DFT results

- KScTi2O6 (space group Imm2): hybrid DFT (HSE06) calculated minimum direct energy gap 3.927 eV, orientationally averaged effective hole mass (harmonic average) 0.935 m₀
- orthorhombic Mn5Si (manganese silicide) (space group Cmmm), at 4 GPa: PET-OMat-S (machine-learned potential) softest optical mode frequency at q = 0 (negative if unstable) 156.9 cm^-1
- trigonal Ti2Mo2S5Te3 (space group P3m1), +2.25% uniaxial strain along [1-100], other dimensions held: r2SCAN+D3(BJ) calculated electronic band gap 0.00 eV
- orthorhombic BaSrCu2Cr2As4 (space group C222): DFT (r2SCAN) theoretical density 5.880 g/cc, average distance from each atom to its closest neighbor 2.657 angstrom, a-axis length 5.789 angstrom, unit cell dimension b 12.73 angstrom, c lattice constant 5.791 angstrom, mean separation ⟨d⟩ between barium and its 20 closest neighbors 3.697 angstrom
- tetragonal Li2TlGaTe4 (lithium thallium gallium telluride) (space group I-4): PET-OMat-S (machine-learned potential) volume per atom 33.1 A^3/atom
- rhombohedral Sc2CS (space group R3m), +1% biaxial strain in the (0001) plane: DFT (PBEsol) (remark: doubtful: the gap is so narrow that the bands may be crossed or inverted) calculated minimum direct energy gap 0.496 eV
- tetragonal intermetallic Zr4NiPd (space group I422): hybrid DFT (HSE06) softest optical mode frequency at q = 0 (negative if unstable) 113.3 cm^-1
- CaGeF6 (space group R-3m): SevenNet-0 (machine-learned potential) E_f -2.92 eV per atom
- ZrTaGaC (space group P-3m1): DFT (r2SCAN) (remark: without LO-TO splitting) top zone-centre optical mode 629 cm^-1
- rhombohedral Pb6CdSTe6 (space group R3m), +1.5% biaxial strain in the (0001) plane, other dimensions held: GFN1-xTB (tight binding) ΔE vs. the undeformed cell 5.875 meV per atom, mean in-plane stress (negative in compression) 1.936 GPa
- monoclinic Ca2Hf3O8 (calcium hafnium oxide) (space group C2/m), +1.5% shear strain between [100] and [010]: DFT (r2SCAN) (remark: without LO-TO splitting) top zone-centre optical mode 661 cm^-1
- monoclinic CsRbK2Cd4As4 (space group C2/m), +2.4% uniaxial strain along [001], other dimensions held: hybrid DFT (HSE06) calculated minimum direct energy gap 0.365 eV